{"compound": "Pb₂Y₂O₇", "space_group": "Fd3̄m", "method": "r2SCAN", "mass density [g/cm3]": 7.71, "decomposition energy (negative if stable) [meV per atom]": -35, "atomization energy per atom [eV/atom]": 5.39}
{"compound": "Mo₃Te₄", "space_group": "R3̄", "method": "PBEsol", "mass density [g/cm3]": 7.66, "decomposition energy (negative if stable) [meV per atom]": -9, "DOS at EF [per eV per atom]": 0.50}
{"compound": "CoAl₅", "space_group": "I4/mcm", "method": "r²SCAN, from the Fermi surface", "mean plasma frequency [eV]": 2.64}
{"compound": "BaPt₄As₆", "space_group": "C2/c", "method": "the study of doping limits (r²SCAN, against HSE06's band edges)", "depth of the n-type pinning level below the bottom of the conduction band [eV]": -0.64, "p-type pinning energy relative to the VBM [eV]": -1.04, "doping limit (lesser of n-type and p-type) [eV]": -1.04}
{"compound": "ThTa₂O₇", "space_group": "C2/m", "method": "the study of doping limits (r²SCAN, against HSE06's band edges)", "depth of the n-type pinning level below the bottom of the conduction band [eV]": -0.49, "p-type pinning energy relative to the VBM [eV]": 1.72}
{"compound": "Ba₃PdZn₂", "space_group": "C2/m", "system": "(401̄) surface plane", "method": "r2SCAN", "work function [eV]": 2.22}
{"compound": "CaHg16Cd15O32", "space_group": "C2/m", "method": "r²SCANh", "computed VBM–CBM gap [eV]": 1.87}
{"compound": "CaIn₂I₈", "space_group": "C2/m", "method": "r²SCAN+rVV10", "formation energy from the elements [eV/atom]": -0.92}